- triclinic RhNi₇Fe₄ (P-1): r2SCAN magnetization 1.51 T, spin polarization ratio at the Fermi level -58 %
- monoclinic NpPa₂Na₃Se₆ (C2/m): r2SCAN+rVV10 magnetization 0.30 T, spin polarization ratio at the Fermi level 99 %
- NaMnTiS4 (P2/m): r2SCAN magnetization 0.32 T, spin polarization ratio at the Fermi level 98 %
- orthorhombic UInCuTe₃ (Cmcm): r2SCAN+rVV10 magnetization 0.13 T, spin polarization ratio at the Fermi level 87 %
- triclinic Co₂Bi₁₁O₂₀ (P1): r2SCAN+U magnetization 0.022 T
- cubic Co₇W (Fm-3m): r2SCAN magnetization 1.16 T, spin polarization ratio at the Fermi level -61 %
- triclinic NiCuAgF₆ (P-1): r2SCAN+U magnetization 0.21 T
- cubic IrNi₄Ta (F-43m): r2SCAN magnetization 0.27 T, spin polarization ratio at the Fermi level -19 %